Calculated properties

c-Si, substitutional Tc dopant (Tc_Si), charge 0, spin 1/2, about D2d symmetry, nucleus: Si with 3 Si at 2.36 Å and 1 Tc at 2.37 Å, 2.37 Å from the atom with the most spin, mean of 4 alike / PBEsol on HSE06 geometries (remark: another electronic state than HSE06's; not a gapped ground state in this method; the isotropic part lacks core polarization) / isotropic ²⁹Si hyperfine coupling a 0.19 MHz / axial ²⁹Si hyperfine coupling b (A∥ = a + 2b) 0.16 MHz